gupeiite (triiron silicide), double counting: fixed, kelvin: 600 by PBEsol+DMFT at 600 K with a fixed double counting => magnetic-ion share of the DMFT DOS at the gap edge where that share is smaller (0 if gapless or if a wide band sets the gap) 0.00 %